First-principles data

Q: What does DFT (r2SCAN) give for Sr3PtZn2 in Pnma?
A: The density is 5.49 g/cm^3, the E_compound − E_competing phases is 27 meV/atom, the cohesive energy is 2.80 eV/atom and the N(EF) is 0.51 per eV per atom.

Task: estimate the the RPA on two polymorphs (on r²SCAN's orbitals) result for PbO2 (lead dioxide) in No. 62.
Answer: ΔE_RPA (this structure minus the other) 55 meV/atom

Q: What does DFT (r2SCAN) give for interstitial O in HfZr2N4 in Cmcm (remark: with the framework broken)?
A: The O binding energy (one added atom) is 0.36 eV.

Task: estimate the DFT (PBEsol) result for PdAg6 in No. 166.
Answer: net spin moment 0.00 μB/atom

Q: What does DFT (r2SCAN) give for Bi4P3Te in No. 6?
A: The formation enthalpy is 0.09 eV/atom.

Task: estimate the DFT (r2SCAN) result for interstitial F in SrGe4O9 in P321 (remark: with the framework broken).
Answer: F binding energy (one added atom) 0.42 eV

Q: What does DFT (r2SCAN) give for the ZrGa2 (311) surface in No. 65?
A: The surface energy γ is 1.39 J/m².

Task: estimate the DFT (r2SCAN) result for MgCdSi2Sb4 in No. 82.
Answer: net spin moment 0.00 μB/atom

Q: What does an optimally tuned hybrid with spin-orbit coupling give for Zn2SnSiP4 in No. 82?
A: The theoretical bandgap is 1.97 eV.

Task: estimate the r²SCAN (on a learned potential's structures, which DFT didn't relax again where its forces were small, with any size correction from that potential's own relaxations) result for NaTaO2 in No. 194 (ion: Li, by: interstitial, directions: 1).
Answer: lowest energy barrier for long-range migration of interstitial Li 0.72 eV

Q: What does DFT (r2SCAN) give for YOs2Si2 in No. 139?
A: The bulk modulus B0 is 176 GPa.

Q: What does HSE06, as a correction to r²SCAN+rVV10 give for the (0001) surface plane of BaGa2O4 (barium gallate) in No. 182 (remark: from the mean of two faces 1.1 eV apart; about 0.3 eV more on a face of like energy; the crystal distorts in a learned potential)?
A: The ionisation energy calculated with HSE06 is 6.85 eV and the HSE06 electron affinity is 2.02 eV.